Computed values

When Cl2La2OS3Sn2 (space group Pm) is calculated with PBEsol, the average distance from the Sn site to its first coordination shell is 2.680 angstrom.
When SSeSn4Te2 (space group Pm) is calculated with r2SCAN+rVV10, the average distance from the Sn site to its first coordination shell is 2.816 angstrom.